DFT results

Within r2SCAN meta-GGA, a (100)-oriented surface of Mo2Rh2Pt5 (#12) (16.5 Å film) is found to have a surface energy of 2.28 J/m2.
A (101)-oriented surface of Ti4CoBi2 (#140) (6.5 Å film) was studied in DFT-LDA (remark: doubtful: it includes the strain energy of another functional's geometry), where its surface energy equals 1.78 J/m2.
Within PET-OMat-S (machine-learned potential), a (100)-oriented surface of Ti6Ni2N (#12) (10.1 Å film) is found to have a surface energy of 2.18 J/m2.
Within HSE06 hybrid DFT, a (10-10)-oriented surface of LaAg3Sb2 (#164) (4.0 Å film) (remark: doubtful: it includes the strain energy of another functional's geometry) is found to have a surface energy of 0.85 J/m2.
A (001)-oriented surface of BaZnCl4 (#60) (3.4 Å film) was studied in PET-OMat-S+D3(BJ) (machine-learned potential), where its surface energy equals 0.29 J/m2.
Within HSE06 hybrid DFT, a (100)-oriented surface of HfZrTi2As2 (#107) (5.6 Å film) (remark: doubtful: it includes the strain energy of another functional's geometry) is found to have a surface energy of 2.07 J/m2.
Within r2SCAN+rVV10, the (10-10) surface of Nb (P63/mmc) (9.4 Å film) is found to have a surface energy of 2.51 J/m2. In the lab, Nb (Im-3m) shows a mean surface energy of 2.1 J/m² (high temperature, near melting point).
Within MS2, a (0001)-oriented surface of Mg2Ga (#194) (7.2 Å film) is found to have a surface energy of 0.64 J/m2.
Within r2SCAN meta-GGA, a (110)-oriented surface of ZrPbO4 (#109) (4.9 Å film) is found to have a surface energy of 1.15 J/m2.
A (10-10)-oriented surface of YPt2Al (#194) (7.5 Å film) was studied in DFT (PBEsol), where its surface energy equals 2.00 J/m2.
Within HSE12s, a (010)-oriented surface of VPd6Cu5 (#65) (17.5 Å film) (remark: doubtful: it includes the strain energy of another functional's geometry) is found to have a surface energy of 1.24 J/m2.
A (110)-oriented surface of Na2Tl3Br5 (#12) (8.4 Å film) was studied in DFT (PBEsol), where its surface energy equals 0.24 J/m2.